Calculated properties

1. hexagonal La2O3 in P-3m1, F on O's site next to Zr on La's site, charge -1, spin 1/2, on the O site with 6 La at a mean 2.73 Å, about C1 symmetry, nucleus: F with 5 La at 2.61 to 2.93 Å and 2 O at 2.94 to 2.98 Å, part of the defect, 2.77 Å from the atom with the most spin: HSE06 (remark: the cell is far too small for this state; in a test radical the isotropic part was over 25% off the all-electron value) isotropic part of the fluorine-19 hyperfine coupling 3.54 MHz, anisotropic hf coupling A_aniso of ¹⁹F (A∥ = A_iso + 2A_aniso) 0.66 MHz
2. reaction [Ce(H2PO4)2(H2O)6]⁺ ⇌ [Ce(HPO4)(H2PO4)(H2O)4] + 2 H2O + H⁺ in aqueous solution, ligand, in any protonation state: phosphate: ωB97M-V/SMD//B3LYP-D4 with 12 explicit outer waters (remark: this method missed its lab check; the method's mean absolute error on like measurements is 1.6 log units) −log Ka at 25 °C 10.5, standard free energy of reaction (ΔG°_r, 25 °C) 59.7 kJ/mol
3. amorphous In-Ga-Zn oxide (In:Ga:Zn = 1:4:1), Ga atom (bonded to 5 O; 2.91 Å from the defect) at an O vacancy holding two H (charge +2; as one H on metal and a hydroxyl; the missing O was bonded to 1 In, 1 Ga and 1 Zn; nearest metals Ga at 2.1 Å, Zn at 2.2 Å, In at 2.7 Å, Ga at 2.8 Å and Zn at 3.1 Å): r2SCAN (remark: such values missed their lab check; a learned potential made the glass) ⁷¹Ga C_Q -14.9 MHz, EFG asymmetry parameter η 0.29
4. CSi in F-43m, No. 216, isotropic in-plane tensile strain, (110) orientation, out-of-plane lattice spacing optimized: r2SCAN small-strain biaxial modulus 590 GPa
5. reaction RuCl4* + AlH3* → AlH3Cl* + RuCl3* on the Al/Ru-terminated RuAl(110) surface: RPBE//rev-vdW-DF2 (remark: this method puts whole depositions too far uphill) ΔE_rxn (species adsorbed separately) 0.52 eV
6. ordered Hf0.5Zr0.5O2 in Pc, No. 7, F substitutional on O complexed with a Ga substitutional on Hf, polar orthorhombic phase, Hf and Zr in alternate (001) planes, charge +1, spin 1/2, on the O site with 2 Hf and 1 Zr at a mean 2.11 Å, about C1 symmetry, nucleus: F with 1 Hf at 2.08 Å and 1 Zr at 2.21 Å, part of the defect, 2.66 Å from the atom with the most spin: HSE06 (remark: a lower, rearranged state exists) Voronoi spin population of the atom 0.003 electrons, p-orbital spin population in the atom's PAW sphere 0.004 electrons
7. m-O2Zr, Ru substitutional on Zr, charge -3, spin 1/2, about C1 symmetry, nucleus: Zr with 7 O at 2.01 to 2.30 Å and 1 Ru at 2.79 Å, 2.79 Å from the atom with the most spin: DD-PBE0 on HSE06 geometries (remark: hardly checked against measurements for such a metal; this charge is never the stable one; the isotropic part lacks core polarization) anisotropic component (A∥ − A_iso)/2 of the ⁹¹Zr hyperfine tensor 0.70 MHz
8. reaction Ir(EtCp)(chd)* → Ir(cyclo[CH2CHCHCHCHCH])(EtCp)* + H* on Ir(111) precovered with 5.0 O per nm², 1.61 nm² cell, chd: 1,3-cyclohexadiene: harmonic transition-state theory on RPBE//rev-vdW-DF2 (remark: any barrier to entering the layer is left out; may be too fast, as any rise to the separated fragments isn't counted) log10 γ (reaction probability per gas-phase collision with the surface, no blocking by the layer, 300 °C) -10.3